DFT results

Crystal, Space group, Case, Theory, Smallest nearest-neighbour separation between bromine atoms [angstrom], Shortest Br–Cu distance [angstrom], Smallest nearest-neighbour separation between copper atoms [angstrom]
Cu, "Fm-3m, no. 225", "bromine atoms randomly occupying copper lattice sites, 2.9 per 100 lattice sites", PBEsol, 2.94, 2.38, 2.33